With r²SCAN, we obtain for VFePdPt (I-4m2) an electronic density of states N(EF) with SO coupling of 0.67 per eV per atom. Calculations on Ti₂Cr₄C₃As₃ (C2/c, #15) with r²SCAN yield a maximum ρλ over the transport axes of 60.0 ×10⁻¹⁶ Ω m².